DFT results

With r2SCAN+rVV10, we obtain for Ca3BiO (space group Pm-3m) a shear modulus of 29 GPa and a Young's modulus of 74 GPa.

With r2SCAN, we obtain for Sr2Ir (space group Fm-3m) a volume of 31.3 Å³/atom.

With r2SCAN, we obtain for Co5Ni3Al18 (space group Cm) a volume of 13.6 Å³/atom.

With r2SCAN+U+rVV10, we obtain for SrCu3Mn4O12 (space group Im-3) a volume of 9.4 Å³/atom.

With r2SCAN, we obtain for MnCoAl5 (space group P4/mmm) a shear modulus of 72 GPa and a Young's modulus of 176 GPa.

With r2SCAN, we obtain for W2Si (space group Fddd) a shear modulus of 162 GPa and a Young's modulus of 412 GPa.

With r2SCAN, we obtain for Zr4N3 (space group C2/m) a formation energy of -1.71 eV/atom.

Calculations on InAs2Te4 (space group R-3m) with r2SCAN+rVV10 yield a volume of 28.4 Å³/atom.

Calculations on Y2PtSe (space group Cmcm) with r2SCAN yield a shear modulus of 35 GPa and a Young's modulus of 94 GPa.

Calculations on AsS2 (space group P21) with r2SCAN+rVV10 yield a formation energy of -0.12 eV/atom.

Calculations on Th2SeI2 (space group R-3m) with anisotropic Eliashberg theory in PBEsol yield a superconducting temperature by anisotropic Eliashberg theory of 0.0 K.

With r2SCAN, we obtain for the (100) surface of ZnSc2Se4 spinel (remark: may be polar) a surface energy of 0.64 J/m2.

Calculations on Mg30CdZnO32 (space group P4/mmm) with r2SCAN yield a lattice thermal conductivity along a at 300 K by the Boltzmann equation in r2SCAN of 21.61 W/(m K), a lattice thermal conductivity along b at 300 K by the Boltzmann equation in r2SCAN of 21.61 W/(m K), a lattice thermal conductivity along c at 300 K by the Boltzmann equation in r2SCAN of 20.42 W/(m K), a free path beyond which half of the heat is carried at 300 K by the Boltzmann equation in r2SCAN of 323.9 nm, a mean lattice thermal conductivity with one isotope of each element at 300 K by the Boltzmann equation in r2SCAN of 22.12 W/(m K) and a share of the heat-carrying phonons' scattering that is by four-phonon collisions at 300 K by the Boltzmann equation in r2SCAN of 3.6 %.

With r2SCAN+rVV10, we obtain for LaGaTe2 (space group P21/m) a shear modulus of 33 GPa and a Young's modulus of 81 GPa.

Calculations on CuPt2S4 (space group Fd-3m) with HSE06 yield a calculated band gap of 0.00 eV.

In experiments on LiNbO3 (R3c), the optical gap is 3.7 eV (single crystal). With DD-RSH-CAM with spin-orbit coupling, we obtain for ferroelectric LiNbO3 (space group R3c) a calculated band gap of 6.01 eV.

Calculations on PbSn3Se4 (space group Pm) with r2SCAN+rVV10 yield a net magnetic moment of 0.00 μB/atom.

With r2SCAN+rVV10, we obtain for the (111) surface of GdPdSi3 (space group P2/m) a surface energy of 1.33 J/m2.

With r2SCAN, we obtain for MgCdTe2 (space group R3m) a net magnetic moment of 0.00 μB/atom.

Calculations on PbFCl-type GdOCl with r2SCAN yield a shear modulus of 39 GPa and a Young's modulus of 102 GPa.

Calculations on the (210) surface of A15 Mo3Si with r2SCAN yield a surface energy of 2.90 J/m2.

Calculations on NaNbS2 (space group P63/mmc) with HSE06 yield a formation energy of -1.39 eV/atom.

With r2SCAN+rVV10, we obtain for the (210) surface of BiPdSe (space group P213) a surface energy of 0.85 J/m2.

With r2SCAN, we obtain for BaPt2In5 (space group Immm) a bulk modulus of 68 GPa.